Within PBEsol, Gd$_{2}$CN$_{2}$O$_{2}$ in P$\bar{3}$m1 (biaxially strained by +0.75% in the (0001) plane) is found to have a strain perpendicular to the (0001) plane of -0.580 %.
Ga$_{2}$AlN$_{3}$ in P3m1 (biaxially strained by -2% in the (0001) plane) was studied in HSE06, where its strain perpendicular to the (0001) plane equals 0.944 %.
Within HSE06+D3, Sc$_{4}$Se$_{3}$Te$_{3}$ in R$\bar{3}$m (biaxially strained by +1.5% in the (0001) plane) is found to have a strain perpendicular to the (0001) plane of -0.798 %.
Within r2SCAN, Sn$_{3}$Si$_{2}$ in R$\bar{3}$m (biaxially strained by -1% in the (0001) plane) is found to have a strain perpendicular to the (0001) plane of 0.467 %.
TiNb$_{3}$S$_{8}$ in P$\bar{3}$m1 (biaxially strained by -1% in the (0001) plane) was studied in r²SCAN+D3(BJ), where its strain perpendicular to the (0001) plane equals 0.430 %.
Sr$_{3}$Al$_{3}$Si$_{2}$SbO$_{14}$ in P321 (biaxially strained by +1.5% in the (0001) plane) was studied in HSE06, where its strain perpendicular to the (0001) plane equals -1.122 %.
Sr$_{2}$CuO$_{2}$I in R$\bar{3}$m (biaxially strained by -0.8% in the (0001) plane) was studied in HSE06, where its strain perpendicular to the (0001) plane equals 0.524 %.
Within r²SCAN+D3(BJ), Ta$_{2}$GaSe$_{2}$ in R$\bar{3}$m (biaxially strained by +0.75% in the (0001) plane) is found to have a strain perpendicular to the (0001) plane of -0.698 %.
Within r2SCAN, rhombohedral LaCoO$_{3}$ (biaxially strained by -1% in the (0001) plane) is found to have a strain perpendicular to the (0001) plane of 0.810 %.
Within r2SCAN, NiAg$_{4}$Al$_{5}$ in P3m1 (biaxially strained by -1% in the (0001) plane) is found to have a strain perpendicular to the (0001) plane of 0.895 %.
Within r2SCAN, Zn$_{4}$AlGaO$_{7}$ in P6$_{3}$/mmc (biaxially strained by -1.5% in the (0001) plane) is found to have a strain perpendicular to the (0001) plane of 1.098 %.
Within HSE06, CsInBiH in P3m1 (biaxially strained by -2% in the (0001) plane) is found to have a strain perpendicular to the (0001) plane of 1.750 %.